| Compound | Symmetry | Functional | Result |
|---|---|---|---|
| RuIrCu3Al5 | Cm | HSE06 | calculated energy band gap 0.00 eV |
| cubic perovskite OsKO3 | - | LDA (VWN) | DOS near EF (about ±0.2 eV) 0.578 states/eV per atom |
| tetragonal UNa4O5 | I4/m | SOGGA11 | atomic volume 15.0 Å3/atom |
| monoclinic ZrCaP2O8 | C2/m | SevenNet-0 (machine-learned potential) | atomic volume 13.7 Å3/atom |